First-principles data

orthorhombic antipolar Hf0.5Zr0.5O2 (space group No. 61, Pbca) containing erbium on 6.25% of its cation sites and charge-balancing oxygen vacancies on 1.56% of its O sites, 0 GPa, Hf15Zr15Er2O63 quasirandom supercell, single configuration / DFT-r2SCAN (remark: not checked against measurements) / energy relative to the polar Pca21 phase: -9.7 meV per formula unit
Zn-doped monoclinic ZrO2 (P21/c) with Zn on 6.25% of cation sites and charge-compensating vacancies on 3.12% of O sites, 0 GPa, Zr30Zn2O62 quasirandom supercell, single configuration / r2SCAN+rVV10 (remark: not checked against measurements) / energy relative to the polar Pca21 phase: -36.3 meV per formula unit
12.5 cat% La-doped t-ZrO2 (P42/nmc) with charge-compensating vacancies on 3.12% of the oxygen sites and dopants filling, one after another, neighboring cation layers normal to the polar-phase b axis, σ = 0, Zr28La4O62 supercell / DFT-PBEsol (remark: the same calculation in r2SCAN+rVV10 missed its lab check; the tetragonal cell is distorted, and is tetragonal only on average) / energy relative to the polar Pca21 phase: -34.9 meV per formula unit
tetragonal (P42/nmc) HfO2 with Sc on 12.5% of the cation sites and Nb on 12.5% of the cation sites, stress-free, one quasi-random Hf24Sc4Nb4O64 cell / HSE06 on r2SCAN+rVV10 geometries (remark: the same calculation in r2SCAN+rVV10 missed its lab check) / energy relative to the polar Pca21 phase: 49.1 meV per formula unit
antipolar Pbca polymorph of HfO2 containing 6.25% vanadium in its cation sublattice and 3.12% nitrogen in its anion sublattice, 0 GPa, Hf30V2O62N2 quasirandom supercell, single configuration / DFT-r2SCAN (remark: not checked against measurements) / energy relative to the polar Pca21 phase: -5.2 meV per formula unit
(Y, Ta):ZrO2, antipolar orthorhombic Pbca, Y/(all cations) = 6.25%, Ta/(all cations) = 6.25%, 0 GPa, Zr28Y2Ta2O64 quasirandom supercell, single configuration / r2SCAN+rVV10 (remark: not checked against measurements) / energy relative to the polar Pca21 phase: -14.2 meV per formula unit
tetragonal (P42/nmc) ZrO2 with C on 3.12% of the cation sites, stress-free, one quasi-random Zr31CO64 cell / DFT-r2SCAN (remark: the same calculation in r2SCAN+rVV10 missed its lab check) / energy relative to the polar Pca21 phase: 26.8 meV per formula unit
tetragonal (P42/nmc) HfO2 with Zr on 50% of the cation sites, the dopants occupying adjacent cation planes in turn, normal to the b axis of the polar phase, σ = 0, Hf16Zr16O64 supercell / DFT-r2SCAN (remark: the same calculation in r2SCAN+rVV10 missed its lab check) / energy relative to the polar Pca21 phase: 56.9 meV per formula unit
orthorhombic antipolar ZrO2 (space group No. 61, Pbca) containing boron on 12.5% of its cation sites and charge-balancing oxygen vacancies on 3.12% of its O sites, 0 GPa, Zr28B4O62 quasirandom supercell, single configuration / r2SCAN+rVV10 (remark: not checked against measurements; the polar phase is strongly distorted) / energy relative to the polar Pca21 phase: -1.5 meV per formula unit
antipolar orthorhombic (Pbca) Hf0.5Zr0.5O2 with Cr on 6.25% of the cation sites and compensating vacancies on 1.56% of the O sites, stress-free, one quasi-random Hf15Zr15Cr2O63 cell / DFT-PBEsol (remark: not checked against measurements) / energy relative to the polar Pca21 phase: -6.2 meV per formula unit
tetragonal (P42/nmc) ZrO2 with Y on 12.5% of the cation sites and compensating vacancies on 3.12% of the O sites, with the dopants filling adjacent cation planes in turn, normal to the polar phase's a axis, σ = 0, Zr28Y4O62 supercell / DFT-PBEsol (remark: the same calculation in r2SCAN+rVV10 missed its lab check; the polar phase is strongly distorted) / energy relative to the polar Pca21 phase: -37.5 meV per formula unit
Fe-doped tetragonal (P42/nmc) HfO2 with Fe on 12.5% of cation sites and compensating vacancies on 3.12% of O sites, 0 GPa, Hf28Fe4O62 quasirandom supercell, single configuration / r2SCAN+rVV10 (remark: this method missed its lab check; the tetragonal cell is distorted, and is tetragonal only on average) / energy relative to the polar Pca21 phase: -17.3 meV per formula unit
antipolar orthorhombic (Pbca) ZrO2 with Dy on 12.5% of the cation sites and compensating vacancies on 3.12% of the O sites, stress-free, one quasi-random Zr28Dy4O62 cell / DFT (LDA) (remark: not checked against measurements; a more distorted form of the stress-free polar phase is lower) / energy relative to the polar Pca21 phase: -19.8 meV per formula unit
Mo-doped antipolar o-Hf0.5Zr0.5O2 (Pbca) with 12.5% Mo and 6.25% compensating vacancies, both as fractions of the cation sites, 0 GPa, Zr14Hf12Mo4O64 quasirandom supercell, single configuration / DFT-r2SCAN (remark: not checked against measurements) / energy relative to the polar Pca21 phase: 20.5 meV per formula unit
orthorhombic antipolar Hf0.5Zr0.5O2 (space group No. 61, Pbca) containing gallium on 6.25% of its cation sites and charge-balancing oxygen vacancies on 1.56% of its O sites, 0 GPa, Hf15Zr15Ga2O63 quasirandom supercell, single configuration / DFT-PBEsol (remark: not checked against measurements) / energy relative to the polar Pca21 phase: -1.9 meV per formula unit
orthorhombic Pbcn (non-polar) HfO2 doped with Ta at a 12.5% cation-site fraction, charge balanced by cation vacancies at a 3.12% cation-site fraction, 0 GPa, Hf27Ta4O64 quasirandom supercell, single configuration / HSE06 on r2SCAN+rVV10 geometries (remark: not checked against measurements) / energy relative to the polar Pca21 phase: -34.3 meV per formula unit
monoclinic P21/c ZrO2 co-doped with Ga (12.5%) and Ta (12.5%) on the cation sublattice, 0 GPa, Zr24Ga4Ta4O64 quasirandom supercell, single configuration / DFT-PBEsol (remark: not checked against measurements) / energy relative to the polar Pca21 phase: -51.2 meV per formula unit
Nb:ZrO2, tetragonal P42/nmc, 12.5% cation-site substitution with 3.12% cation-site vacancies as charge compensation, 0 GPa, Zr27Nb4O64 quasirandom supercell, single configuration / DFT (LDA) (remark: the same calculation in r2SCAN+rVV10 missed its lab check) / energy relative to the polar Pca21 phase: 8.2 meV per formula unit
Y-doped monoclinic ZrO2 (P21/c) with Y on 18.8% of cation sites and charge-compensating vacancies on 4.69% of O sites, 0 GPa, Zr26Y6O61 quasirandom supercell, single configuration / HSE06 on r2SCAN+rVV10 geometries (remark: not checked against measurements; the polar phase is strongly distorted; a more distorted form of the stress-free polar phase is lower) / energy relative to the polar Pca21 phase: -36.4 meV per formula unit
(Y, Ta)-codoped t-HfO2 (P42/nmc) with dopants on 3.12% and 3.12% of cation sites, respectively, 0 GPa, Hf30YTaO64 quasirandom supercell, single configuration / DFT-PBEsol (remark: the same calculation in r2SCAN+rVV10 missed its lab check) / energy relative to the polar Pca21 phase: 67.3 meV per formula unit
(La, F)-codoped Pbcn Hf0.5Zr0.5O2 with 12.5% of the cations replaced by La and 6.25% of the anions by F, 0 GPa, Hf14Zr14La4O60F4 quasirandom supercell, single configuration / HSE06 on r2SCAN+rVV10 geometries (remark: not checked against measurements) / energy relative to the polar Pca21 phase: 17.7 meV per formula unit
(Gd, Ta):ZrO2, antipolar orthorhombic Pbca, Gd/(all cations) = 3.12%, Ta/(all cations) = 3.12%, 0 GPa, Zr30GdTaO64 quasirandom supercell, single configuration / DFT (LDA) (remark: not checked against measurements) / energy relative to the polar Pca21 phase: -14.1 meV per formula unit
Ni-doped tetragonal (P42/nmc) HfO2 with Ni on 6.25% of cation sites and compensating vacancies on 3.12% of O sites, 0 GPa, Hf30Ni2O62 quasirandom supercell, single configuration / r2SCAN+rVV10 (remark: this method missed its lab check; the tetragonal cell is distorted, and is tetragonal only on average) / energy relative to the polar Pca21 phase: 11.7 meV per formula unit
Ti-doped antipolar orthorhombic Pbca HfO2 with 3.12% of the cation sites occupied by Ti, 0 GPa, Hf31TiO64 quasirandom supercell, single configuration / DFT-r2SCAN (remark: not checked against measurements) / energy relative to the polar Pca21 phase: -14.7 meV per formula unit